Calculations on an O atom (bonded to 1 In, 1 Ga and 2 Zn; 3.07 Å from the defect) at an O vacancy (charge +2; the missing O was bonded to 1 In, 2 Ga and 1 Zn; nearest metals Ga at 2.3 Å, In at 2.4 Å, Ga at 2.5 Å, Ga at 2.8 Å and Zn at 2.9 Å) in amorphous InGaZnO4 with LAK on r2SCAN geometries (remark: such values missed their lab check; a learned potential made the glass) yield a ¹⁷O C_Q of 2.90 MHz.
With DFT-r2SCAN, we obtain for the P42/nmc tetragonal modification of HfO₂ (lattice-matched to the polar phase's (111) plane under -1% biaxial strain, in its own preferred orientation by energy) (remark: not checked against measurements; the atoms moved further after the cell was relaxed, which leaves some stress) a smallest pseudocubic lattice constant of 5.046 Å, a median of the three pseudocubic lattice parameters of 5.048 Å and a largest of the three pseudocubic cell lengths of 5.207 Å.
With rev-vdW-DF2, we obtain for HI_ad → H_ad + I_ad on RhSi(011) (MnP-type, Si-terminated, axes b < a < c) (remark: not checked against measurements) a ΔE of reaction with adsorbates at infinite separation of -1.26 eV.
Calculations on the V_{Ru}-Re_{Ru} associate in hcp Ru in P6₃/mmc (in the lowest-energy configuration along its migration path) with DFT-PBEsol (remark: a rival form or path lies close; this method missed its lab check) yield a V_rel of -2.9 Å^3.